compound, space group, functional, result
C24H18N6O2, P-1, r2SCAN+rVV10 shifted to the HSE06 gap, 589 nm refractive index for polarization 41° off the c-axis 1.63; n(589 nm) at 9° from the a axis 2.01; refractive index at 589 nm in a direction 34° from the b axis 2.72
Hf7TiO16 (hafnium titanium oxide), P-1, r2SCAN shifted to the HSE06 gap, 589 nm refractive index for polarization 44° off the c-axis 2.09; n(589 nm) at 39° from the a axis 2.16; refractive index at 589 nm in a direction 35° from the b axis 2.17
C8H8N6O3, P-1, r2SCAN+rVV10 shifted to the HSE06 gap, "refractive index at 589 nm in a direction 26° from the b axis 1.51; n(589 nm) at 37° from the a axis 1.93; refractive index (589 nm, nearly ⊥ ab plane) 2.27"
CdTl2SiTe4, I-42m, r2SCAN+rVV10 shifted to the HSE06 gap, n_⊥c (λ = 589 nm) 3.83; n_c(589 nm) 4.14
Sr3As2F, C2/c, r2SCAN+rVV10 shifted to the HSE06 gap, b-axis refractive index at 589 nm 2.63; 589 nm refractive index for polarization 38° off the c-axis 2.73; n(589 nm) at 48° from the a axis 3.27
C8H5CuN2O2, P21/c, r2SCAN+rVV10 shifted to the HSE06 gap, "n(589 nm) at 8° from the a axis 1.79; refractive index (589 nm, nearly ⊥ ab plane) 2.25; b-axis refractive index at 589 nm 2.44"
C5H8ClN5O6, P-1, r2SCAN+rVV10 shifted to the HSE06 gap, n(589 nm) at 51° from the a axis 1.53; refractive index at 589 nm in a direction 29° from the b axis 1.85; 589 nm refractive index for polarization 39° off the c-axis 2.03
KBiMgF6 (potassium bismuth magnesium fluoride), P-31c, r2SCAN shifted to the HSE06 gap, n_⊥c (λ = 589 nm) 1.54; n_c(589 nm) 1.49